Simulation summary

1. In2Ga4Te3S3, sheet: GGA-PBEsol (remark: doubtful) CBM depth below vacuum 4.16 eV
2. Zr4RhGa (I422, tetragonal), (100) face, 9.9 Å thick: r²SCAN+D3(BJ)+SOC density of states within about 0.2 eV of the Fermi energy 0.958 states/eV per atom